Simulation summary

| compound | space group | system | theory | calculated smallest valence-to-conduction band gap at the same k-point [eV] |
|---|---|---|---|---|
| ordered AlSn0.5Ge0.5SbTe4 | #6 | at the lattice parameters of Sc2SnGeSb2Te8 | HSE06 | 0.507 |